compound & space group & case & theory & remark & magnetization M [μ_B/atom] \\
\hline
rhombohedral DyNaSe$_{2}$ & R-3m & (11-20) surface plane, 4.1-Å-thick slab & PBEsol+SOC & - & 1.2 \\
tetragonal Co$_{2}$Fe$_{3}$Ni$_{3}$ & P4mm & (110) surface plane, 6.9-Å-thick slab & DFT (r2SCAN) & - & 1.9 \\
L12 Ni$_{3}$Pt & - & (111) surface plane, 4.2-Å-thick slab & HSEsol & - & 0.9 \\
MnAg2Au6Cu2 & C2/m & - & DFT (r2SCAN) & - & 0.4 \\
trigonal CoNi & P-3m1 & (10-11) surface plane, 8.2-Å-thick slab & hybrid DFT (HSE06) & doubtful: the cells may be in different spin or electronic states, so their differences needn't come from the stated change & 1.4 \\
tetragonal AlNi$_{7}$ & I4/mmm & (100) surface plane, 3.5-Å-thick slab & PBEsol+SOC & - & 0.5 \\
Ag2MnCr2S6 & C2/m & (110) surface, 10.1 Å film & hybrid DFT (HSE06) & - & 0.8 \\
Mg2Cr2O7 & C2/m & - & DFT (r2SCAN) & - & 0.2 \\
Ag2Cr2SiS6 & C2/m & (010) surface, 10.2 Å film & DFT (PBEsol) & not the ground state & 0.5 \\
tetragonal Fe$_{2}$Se$_{4}$Sr & I4/m & - & hybrid DFT (HSE06) & - & 0.9 \\
orthorhombic CuGdO$_{3}$ & Pnma & (100) surface plane, 9.4-Å-thick slab & DFT (r2SCAN) & - & 1.4 \\
CoPdNi2 & P-6m2 & (11-20) surface, 3.8 Å film & DFT (r2SCAN) & - & 1.0 \\
tetragonal CoGa$_{4}$Sc$_{5}$ & P4/mmm & (110) surface plane, 4.5-Å-thick slab & DFT (r2SCAN) & - & 0.0 \\
FeCoNi3 & Cmcm & (001) surface, 6.9 Å film & HISS & doubtful: the cells may be in different spin or electronic states, so their differences needn't come from the stated change & 1.6 \\
orthorhombic CrS$_{3}$Sb & Pnma & - & mBEEF & - & 0.6 \\
RhNiCu2 & R-3m & (11-20) surface, 7.7 Å film & DFT (PBEsol) & - & 0.2 \\
α-CrO$_{4}$Sr$_{2}$ & - & (001) surface plane, 6.3-Å-thick slab & DFT (PBEsol) & - & 0.3 \\
monoclinic MnNaO$_{4}$Rb$_{2}$ & P2$_{1}$/m & - & hybrid DFT (HSE06) & - & 0.2 \\
tetragonal EuGe$_{3}$Ni & I4mm & (100) surface plane, 4.3-Å-thick slab & hybrid DFT (HSE06) & - & 1.5 \\
orthorhombic InNiO$_{3}$ & Pnma & - & DFT-LDA & - & 0.0 \\
orthorhombic AgCuMn$_{4}$Pt$_{2}$ & C222 & - & vdW-DF & not the ground state & 2.0 \\
hexagonal MgNi$_{3}$ & P6$_{3}$/mmc & (0001) surface plane, 8.2-Å-thick slab & hybrid DFT (HSE06) & doubtful & 0.5 \\
Rh6CoPt2 & C2/m & (100) surface, 21.6 Å film & DFT (PBEsol) & - & 0.3 \\
monoclinic Al$_{3}$Co$_{2}$Ir$_{4}$Ni$_{2}$Sc$_{5}$ & Pm & - & DFT (r2SCAN) & - & 0.1 \\